| formula | symmetry | functional | electron band mass [m₀] |
|---|---|---|---|
| Cu$_3$ScAl$_2$O$_6$ | C2/m, monoclinic | DFT-PBEsol | 0.67 |